Computed values

[harmonic phonons (r2SCAN+U, with PBEsol+U's Born charges)] GaCrO₃ (gallium chromium oxide) (C2/c, no. 15), element: Ga: r2SCAN+U rms vibrational amplitude of Ga per Cartesian direction at 0 K = 0.0357 Å, r2SCAN+U rms vibrational amplitude of Ga per Cartesian direction at 298 K = 0.062 Å